Simulation summary

We ran ωB97M-V/SMD//B3LYP-D4 with no outer waters on [Cu(C₆H₅O)(H₂O)₅]⁺ in aqueous solution (octahedral, doublet, ligand bound by 1 phenolic O; ligand, in any protonation state: phenolate) and found that its Wiberg bond order from Cu to the ligand's phenolic O is 0.33, its minimum Cu–water Wiberg bond order is 0.09 and its highest Wiberg bond index (WBI) between Cu and a coordinated water molecule is 0.15.